SnS-structured SnS in the monolayer limit, at +4% strain along the zigzag axis with the other axis held, uniform polarization reversal at fixed lattice, s is the path length over all atoms; r2SCAN+rVV10 (remark: not checked against measurements); energy at a distance of 0.12 Å along the path minus the initial energy 15.3 meV per 4-atom cell; energy at a distance of 0.23 Å along the path minus the initial energy 44.6 meV per 4-atom cell; energy at a distance of 0.37 Å along the path minus the initial energy 73.6 meV per 4-atom cell; energy at a distance of 0.48 Å along the path minus the initial energy 82.8 meV per 4-atom cell; energy at a distance of 0.62 Å along the path minus the initial energy 82.7 meV per 4-atom cell